* Pd5PbSi in P4/mmm, (100) surface: r²SCAN γ_surf 1.43 J m-2
* Bi₂OTe₂ in P4/nmm, no. 129: r2SCAN+rVV10 exfoliation energy per unit area 27.4 meV/Å^2, IP of the freestanding monolayer 5.126 eV, net sheet magnetisation of a free-standing layer 0 μB per nm², calculated offset of the lowest direct gap above the band gap E_g in a free-standing single layer 0.47 eV, calculated band gap increase from bulk to freestanding monolayer 0.02 eV